DFT results

bare W(110), reaction HfCp(NMe2)3 → C11H22HfN3* + H* (by C-H scission; HfCp(NMe2)3 = (cyclopentadienyl)tris(dimethylamido)hafnium) at a full inhibitor layer of ethanethiol (bound by EtSH → C2H5S* + ½ H2; 6.1 per nm²), less one molecule per cell,, 1.48 nm² cell, gas at 10 Pa by transition-state theory on rev-vdW-DF2//r2SCAN+rVV10 (remark: not checked against measurements; a product has no bond to the surface, and might desorb; with estimated vibrations) → log10 of the back-reaction rate constant in s⁻¹ at 250 °C 8.5
Ru (0001), bare, reaction Hf(NMe2)4 → C8H23HfN4* + H* (by C-H scission; Hf(NMe2)4 = tetrakis(dimethylamido)hafnium) at a full inhibitor layer of 1,3-dimethylimidazol-2-ylidene (bound by IMe → C5H7N2* + ½ H2; 3.8 per nm²), at a gas pressure of 10 Pa, in a 1.57 nm² simulation cell by transition-state theory on r2SCAN+rVV10 (remark: not checked against measurements; a higher saddle may lie on the way; a product has no bond to the surface, and might desorb; with estimated vibrations) → log10 of the back-reaction rate constant in s⁻¹ at 250 °C -3.9